Calculated properties

According to transition-state theory on r²SCAN+rVV10, a lone aluminum adatom at a B step on Al(111) whose edge has zinc in every second site (remark: this method missed its lab check on barriers; the adatom is metastable, as it's lower once it enters or rearranges the surface; the added element's arrangement is assumed; the prefactor is assumed, and may be tenfold off; only a scale, as the barrier is under 3 kT) has a rate per path of descending the step by exchange (25 °C) of 3.5e+12 s⁻¹, a rate per path of descending the step by exchange (100 °C) of 3.5e+12 s⁻¹, a rate per path of descending the step by exchange (250 °C) of 3.5e+12 s⁻¹ and a rate per path of descending the step by exchange (400 °C) of 3.5e+12 s⁻¹.

At the transition-state theory on PBEsol level, a single Pt adatom at a close-packed step on vicinal V(110) (remark: the same calculation in r2SCAN+rVV10 missed its lab check on barriers; the program warned about an electronic state; the prefactor is assumed, and may be tenfold off) shows a rate per path of descending the step by exchange (25 °C) of 790000 s⁻¹, a rate per path of descending the step by exchange (100 °C) of 1.4e+07 s⁻¹, a rate per path of descending the step by exchange (250 °C) of 3.8e+08 s⁻¹ and a rate per path of descending the step by exchange (400 °C) of 2.3e+09 s⁻¹.

At the transition-state theory on PBEsol with r²SCAN+rVV10's prefactor level, a lone Mg adatom at a B-type step edge on the Mg(0001) surface (remark: the same calculation in r2SCAN+rVV10 missed its lab check on barriers; the prefactor is assumed, and may be tenfold off; only a scale, as the barrier is under 3 kT) shows a rate per path of descending the step by exchange (25 °C) of 1.3e+12 s⁻¹, a rate per path of descending the step by exchange (100 °C) of 1.3e+12 s⁻¹, a rate per path of descending the step by exchange (250 °C) of 1.4e+12 s⁻¹ and a rate per path of descending the step by exchange (400 °C) of 1.4e+12 s⁻¹.

At the transition-state theory on RPBE with r²SCAN+rVV10's prefactor level, a single Ir adatom at an A step (with a square microfacet) of Ag(111) (remark: the same calculation in r2SCAN+rVV10 missed its lab check on barriers; the adatom is metastable, as it's lower once it enters or rearranges the surface; the prefactor is assumed, and may be tenfold off; only a scale, as the barrier is under 3 kT) shows a rate per path of descending the step by exchange (25 °C) of 3.1e+11 s⁻¹, a rate per path of descending the step by exchange (100 °C) of 4.2e+11 s⁻¹, a rate per path of descending the step by exchange (250 °C) of 5.9e+11 s⁻¹ and a rate per path of descending the step by exchange (400 °C) of 7.1e+11 s⁻¹.